AlZr2Si2 in C2/c, (010) surface plane, 10.4 Å thin film
functional: HSE
work function Φ: 3.75 eV

AlPdIrZr in F-43m, Zr_Pd^{0}, calculated in a cell of 32 atoms
functional: r²SCAN
electronic density of states near the Fermi level (within about 0.4 eV): 0.579 states/eV per atom

Sc3Ga2N5, (001) film, about 8 Å thick ({110} on the underlying cubic axes)
functional: r²SCAN
IP: 2.96 eV

AlAg2Y3 in P4/mmm
functional: PET-OMAD-S (machine-learned potential)
lowest zone-center optical phonon frequency (negative if imaginary): 70.79 cm^-1

alpha-ZrSi in Pnma, (110) surface plane, 9.9 Å thin film
functional: HSE03
calculated VBM–CBM gap: 0.00 eV
experiment: bulk ZrSi (B27, Pnma): band gap = 0 eV (metallic, no gap)

Mn3B2 in P4/mbm, (101) surface, 3.8 Å film
functional: r²SCAN
remark: doubtful
work function Φ: 4.25 eV

TcCaSrBaO6 in I-4
functional: DFT-LDA
electronic density of states near the Fermi level (within about 0.4 eV): 0.522 states/eV per atom

InCu2Pt3 in Cmmm, (010) surface plane, 12.1 Å thin film
functional: r²SCAN
avg. NN distance r_NN: 2.616 Å
extent of the slab's atomic coordinates along the surface normal: 10.45 Å
smallest interatomic separation: 2.558 Å

ZnRh2La2 in C2/c, (001) surface plane, 3.8 Å thin film
functional: HISS
remark: doubtful: it includes the strain energy of another functional's geometry
surface formation energy: 1.13 J m-2

wurtzite CdO in P63mc
functional: GGA-PBEsol
compression modulus: 102 GPa
experiment: CdO (monteponite, Fm-3m): bulk modulus = 148 GPa (298 K, isothermal, K' fixed at 4)

AgIr3La2Sb4 in C222, Ga_Sb (site 3 of 3), on 1 of 12 sublattice sites
functional: r²SCAN
electronic density of states near the Fermi level (within about 0.4 eV): 0.463 states/eV per atom

In2Ag2SO3 in Pm, v_Ag^{0} (next to 2 O), 32-atom cell, chemical potentials of the pure elements
functional: GGA-PBEsol
defect formation enthalpy ΔH_f: 0.55 eV